First-principles data

formula	space group	case	theory	remark	result
Ni3In2Bi2	C2/m	+3% biaxial strain parallel to (100)	PBEsol	-	volume 19.5 Å³ per atom
Cs3AuS	P6_3/mmc	-	PBE	doubtful: it includes the strain energy of another functional's geometry	energy of formation -0.64 eV per atom
Mg2CdSnO4	Pm	-	rev-vdW-DF2	-	mean electron mass 0.64 electron masses
HfZr3O8	P-4m2	-2.4% biaxial strain parallel to (001)	rSCAN	doubtful	hole mass (harmonic mean over directions) 1.191 m_e
YRh2Si2	I4/mmm	under an applied pressure of 2 GPa	PBEsol	without LO-TO splitting	top optical phonon 472 cm⁻¹
Sn4S7Te	R3m	+2% biaxial strain parallel to (0001)	SevenNet-l3i5 (machine-learned potential)	-	energy relative to the unstrained cell 3.455 meV/atom; mean in-plane stress, positive in tension 1.041 GPa
CuPt-ordered In2AsSb	R3m	-	PBE	-	shear modulus (Hill average) 21.08 GPa; Young's modulus (Hill average) 54.06 GPa; elastic constant C11 72.72 GPa; elastic constant C12 27.50 GPa; elastic constant C13 22.91 GPa; elastic constant C33 79.92 GPa
ZnZrO3 (zinc zirconate)	Pm-3m	under an applied pressure of 6 GPa	PBE	doubtful	density of states within about 0.2 eV of the Fermi level 0.212 states/eV per atom